Within r2SCAN+rVV10, I4/mmm NbPd3(001) on top of I41/amd NbBO4(110) (remark: this method failed a lab check: work of separation) is found to have a work of separation (WoS) of 2.32 J/m^2.
Within r2SCAN+rVV10, P4/nmm ZrSiS(001) on Fm-3m TaN(100) is found to have a work of separation (WoS) of 1.17 J/m^2, a shortest interatomic distance across the interface of 2.68 angstrom and a V_CPD of 1.61 eV.
Fd-3m TiW(111) [bcc (111)] on top of R-3m RbHoS2(10-14) was studied in r2SCAN+rVV10, where its shortest interatomic distance across the interface equals 2.37 angstrom and its interfacial dipole energy equals 0.690 eV.
Within r2SCAN+rVV10 with HSE06 band edges, the P63/mmc WSe2(0001)/Fm-3m YN(100) heterointerface is found to have a barrier height for holes going from WSe2 to YN of -0.741 eV and a barrier height for electrons going from YN to WSe2 of -0.391 eV.
Within r2SCAN+rVV10 with HSE06 band edges, bixbyite-structured Sc2O3(110) with a Bi(0001) overlayer is found to have a Schottky barrier Φ_n of 2.89 eV.
Within r2SCAN+rVV10, F-43m GaP(110) on Fd-3m Ge(110), fit 3 is found to have a work of separation (WoS) of 1.68 J/m^2, a shortest interatomic distance across the interface of 2.39 angstrom and an interfacial dipole energy of 0.194 eV.
Within r2SCAN+rVV10, Fm-3m Pt(100) on top of I4/mmm TiGa3(001), coincidence cell 3 is found to have a work of separation (WoS) of 5.67 J/m^2, a shortest interatomic distance across the interface of 2.63 angstrom and a V_CPD of 1.59 eV.
Within r2SCAN+rVV10, P-6m2 TaN(10-10) on top of Pnnm OsP2(101) is found to have a shortest interatomic distance across the interface of 1.80 angstrom and an interfacial dipole energy of 1.23 eV.
Within r2SCAN+rVV10, Fm-3m Pt(100) on top of Fm-3m NbN(100) is found to have a work of separation (WoS) of 3.80 J/m^2, a shortest interatomic distance across the interface of 2.37 angstrom and a V_CPD of 2.74 eV.
P63/mmc Sr(0001) on top of P63/mmc SrAgP(0001) was studied in r2SCAN+rVV10, where its shortest interatomic distance across the interface equals 3.11 angstrom and its interfacial dipole energy equals -1.52 eV.
Within r2SCAN+rVV10, R-3c PrAlO3(01-12) on top of P63mc ZnO(11-20) is found to have a shortest interatomic distance across the interface of 1.88 angstrom.
P63/mmc Zn(0001) on P-3m1 Sc2C(0001) was studied in r2SCAN+rVV10, where its work of separation (WoS) equals 2.17 J/m^2, its shortest interatomic distance across the interface equals 2.82 angstrom and its V_CPD equals 0.0626 eV.
Within r2SCAN+rVV10 with HSE06 band edges, Cmcm ScGe(010) on Pnma GdScO3(001) (remark: this method failed a lab check: a barrier's change between two metals on one substrate; 4f levels left out) is found to have a Schottky barrier Φ_n of 2.61 eV and a Schottky barrier Φ_p of 3.67 eV.
I4/mmm Sr3Ti2O7(001) on P63/mmc MoS2(0001) was studied in r2SCAN+rVV10 with HSE06 band edges, where its barrier height for holes going from Sr3Ti2O7 to MoS2 equals 0.385 eV and its barrier height for electrons going from MoS2 to Sr3Ti2O7 equals 2.39 eV.
Pnma GeS(100) with a P42/mnm RuO2(101) overlayer was studied in r2SCAN+rVV10 with HSE06 band edges (remark: this method failed a lab check: a barrier's change between two metals on one substrate), where its Schottky barrier Φ_n equals 0.591 eV and its Schottky barrier Φ_p equals 1.10 eV.
Within r2SCAN+rVV10, I4/mcm RbN3(112) on top of Pnnm FeSe2(010), coincidence cell 2 is found to have a work of separation (WoS) of 0.720 J/m^2, a shortest interatomic distance across the interface of 1.98 angstrom and an interfacial dipole energy of -1.75 eV.
P63/mmc Cr2AlC(10-10) on R-3m RbTmO2(10-14) was studied in r2SCAN+rVV10, where its shortest interatomic distance across the interface equals 1.80 angstrom and its interfacial dipole energy equals 3.09 eV.
Within r2SCAN+rVV10, I-42d CuAlSe2(110) on top of P4/nmm SnO(001) is found to have a work of separation (WoS) of 0.405 J/m^2, a shortest interatomic distance across the interface of 2.57 angstrom and an interfacial dipole energy of 1.02 eV.
P63/mmc ScAl3C3(0001) on top of P3121 Te(10-10) was studied in r2SCAN+rVV10, where its work of separation (WoS) equals 1.93 J/m^2, its shortest interatomic distance across the interface equals 2.14 angstrom and its interfacial dipole energy equals -2.37 eV.
Within r2SCAN+rVV10 with HSE06 band edges, Pm-3m Ca3SnO(110) on Pm-3m LaAlO3(110) is found to have a barrier height for holes going from Ca3SnO to LaAlO3 of 5.17 eV and a barrier height for electrons going from LaAlO3 to Ca3SnO of 0.547 eV.
Within r2SCAN+rVV10, Fm-3m Ir(110) on top of R-3m YOF(01-12), coincidence cell 3 is found to have a shortest interatomic distance across the interface of 2.05 angstrom and an interfacial dipole energy of 1.26 eV.
Within r2SCAN+rVV10 with HSE06 band edges, 1L-MoS2/1L-PtO2 (remark: this method failed a lab check: barrier for holes) is found to have a barrier height for holes going from PtO2 to MoS2 of -1.92 eV.
C2/m In2Ge2O7(110) on Fm-3m MgSe(100) was studied in r2SCAN+rVV10, where its work of separation (WoS) equals 1.04 J/m^2, its shortest interatomic distance across the interface equals 2.02 angstrom and its interfacial dipole energy equals 0.674 eV.
Within r2SCAN with hybrid band edges, the a-Ba0.5Nb0.5O1.27N0.32/4H-SiC interface (remark: a learned potential made the glass; this method failed a lab check: barrier for electrons) is found to have a conduction band offset (CBO, Ba0.5Nb0.5O1.27N0.32 relative to 4H-SiC) of 0.152 eV.
P-3m1 La2O2Se(01-11) on top of P63mc ZnO(10-10) was studied in r2SCAN+rVV10, where its work of separation (WoS) equals 1.05 J/m^2, its shortest interatomic distance across the interface equals 1.95 angstrom and its interfacial dipole energy equals -0.586 eV.
Within r2SCAN+rVV10, ZrO2(101) (tetragonal zirconia type) with an Au(111) overlayer is found to have an interfacial separation of 2.51 angstrom.
CaAgSi2 (Cmcm) was studied in r²SCAN, where its net magnetic moment μ equals 0.00 μB per atom.
the P4/nmm BaZrN2(001)/P63/mmc BN(0001) heterointerface was studied in r2SCAN+rVV10 with HSE06 band edges, where its barrier height for holes going from BaZrN2 to BN equals 3.73 eV and its barrier height for electrons going from BN to BaZrN2 equals 0.192 eV.
Within r2SCAN+rVV10 with HSE06 band edges, the Cmce LaOS(201)/Fd-3m Ge(100) heterointerface is found to have a barrier height for holes going from LaOS to Ge of -0.581 eV and a barrier height for electrons going from Ge to LaOS of 1.26 eV.
Within r2SCAN+rVV10, P42/mnm TaO2(101) on top of R-3 ZnSnF6(01-12), coincidence cell 2 is found to have a shortest interatomic distance across the interface of 1.86 angstrom and an interfacial dipole energy of -3.28 eV.
P63/mmc Ho(10-10) on P4/mmm FePt(100) was studied in r2SCAN+rVV10, where its work of separation (WoS) equals 5.02 J/m^2, its shortest interatomic distance across the interface equals 2.80 angstrom and its V_CPD equals -1.23 eV.
Fm-3m Al(111) on top of P6222 NbGe2(0001), coincidence cell 4 was studied in r2SCAN+rVV10, where its work of separation (WoS) equals 2.42 J/m^2, its shortest interatomic distance across the interface equals 2.53 angstrom and its V_CPD equals -0.269 eV.